Calculated properties

bare GaAs(110), band of the rock of CH3 bonded to Si (mixed with the antisymmetric Si-C stretch of CH3 bonded to Si; the 2nd highest in wavenumber of 3 such; 2 modes per cell) at the reacting site after the step SiMe3(NMe2) → SiMe3* + NMe2*, 1.4 nm² cell by DFT (PBEsol) (remark: the product may have lower forms) → intensity-weighted band center in the harmonic approximation 731 1/cm
Si(111) with every top Si atom bearing a single F, etch step (*Si)SiF3 + Cl(g) → *Si• + SiClF3(g) (Cl• breaking the last Si-Si back bond; once the site has reacted with 2 F2), 1.15 nm² cell by HSE06-D3(BJ)//r2SCAN+rVV10 with a CCSD(T) cluster correction (remark: this method missed its lab check on barriers; an adsorbed atom starts beneath the surface; its electronic state is in doubt; semilocal DFT tends to lower or remove radicals' barriers) → E(TS) − E(adsorbed state) 0.43 eV
argutite (germanium dioxide), As-As pair (As_Ge–As_Ge), charge +1, spin 1/2, about C2v symmetry, nucleus: As with 6 O at 1.81 to 1.87 Å, part of the defect, 2.95 Å from the atom with the most spin by HSE06 hybrid DFT (remark: this charge is never the stable one; the isotropic part lacks core polarization; in a test radical the isotropic part was over 25% off the all-electron value) → A_iso(⁷⁵As) 370 MHz, axial component T of the As-75 hyperfine tensor (A∥ = a_iso + 2T) 0.59 MHz
Ta(CH3)3(NH3)Cl2* → Ta(CH3)3Cl2* + NH3* on the N-terminated ε-TaN(10-11) surface by optB88-vdW//rev-vdW-DF2 (remark: the same calculation in rev-vdW-DF2 missed its lab check) → activation barrier relative to the adsorbed reactant 0.55 eV
corundum (alumina), Zr-Ge pair (Zr_Al–Ge_Al), charge +1, spin 1/2, about C3 symmetry by DD-PBE0 on HSE06 geometries (remark: this charge is never the stable one) → total spin population on the Al atoms 0.01 electrons, total spin population on the Ge atoms 0.39 electrons, total spin population on the O atoms 0.55 electrons, total spin population on the Zr atoms 0.05 electrons
hydrogen-terminated Si(001)-2×1 surface, reaction GaCH3(g) + H* → GaH(CH3)* (insertion in a surface bond) at a surface Ge atom next to Ge, 2.36 nm² cell by rev-vdW-DF2//r2SCAN+rVV10 (remark: not checked against measurements) → reactant E_ad (negative for exothermic adsorption) -0.60 eV, energy of reaction from isolated reactants to product -1.30 eV
clean Nb(110) surface after uptake of 13.0 F atoms/nm², removal of one surface atom as NbF5(g), 0.92 nm² cell by RPBE//r2SCAN+rVV10 (remark: not checked against measurements; an upper bound) → energy cost of removal at the easiest site found, with any ligands abstracted from the surface 5.32 eV
4H-silicon carbide in P63mc, Mg-Ga pair (Mg_Si–Ga_Si), 4H polytype, charge -1, Cs symmetry, local vibrational mode: the 3rd highest of 3, mostly of atoms other than the defect's Mg, in a phonon gap by HSE06 at r2SCAN's lattice (remark: its lab check passed, but had no case like this; the ground state's spin is unsure) → ω_harm 639 1/cm
gas-phase ligand exchange between ReCl5 and Al(CH3)3 to form Re(CH3)Cl4 and Al(CH3)2Cl by ωB97X-D3(BJ) → S(TS) − S(reactants) at 298 K and 1 bar, triplet path, step 2 of 2, reactants at infinite separation -170.8 J/(mol K), ΔZPE‡ (triplet path, step 2 of 2, relative to separated reactants) 7.8 kJ/mol
N vacancy near the Si3N4/polar-GaN interfaces, 5.1 Å into the amorphous Si3N4 from interface 1, the Ga face, (0001), of GaN against Si3N4 by HSE06 hybrid DFT (remark: one site in one model; a metastable level; includes a wider rearrangement of the stack; the carrier is trapped on other atoms nearby; its rebonding leaves an atom further out short of a bond; this method missed its lab check) → ε(+3/+2) − E_VBM, GaN 1.36 eV
amorphous form of In2O3, O atom (bonded to 3 In; 3.15 Å from the defect) at interstitial H (charge -1; as a hydroxyl; nearest metals In at 2.6 Å, In at 2.7 Å, In at 2.8 Å, In at 2.8 Å and In at 2.9 Å) by r2SCAN meta-GGA (remark: not checked against measurements; a learned potential made the glass; metals trap two of the electrons, and in HSE06 such forms are almost never as stable as charge +1; includes a lasting rearrangement of the glass; without the cell's charged background, about 0.2 eV higher per unit of positive charge; with the core hole its sign may differ) → O 1s binding energy shift in the initial-state approximation, relative to the O mean in the pristine film -0.17 eV, O 1s binding energy shift without final-state effects, relative to the same atom in the absence of the defect 0.11 eV
zinc-blende ZnS in F-43m, Al on Zn's site next to a vacancy of Zn, charge -1 by r2SCAN meta-GGA → net atomic charge from Bader analysis for one S atom 4.0 Å from the center of the defect -1.17 e, avg. Bader charge (3 Zn sites, 4.9 Å from defect center) 0.93 e, net atomic charge from Bader analysis for one Zn atom 5.0 Å from the center of the defect 0.93 e, net atomic charge from Bader analysis for one Zn atom 5.6 Å from the center of the defect 0.93 e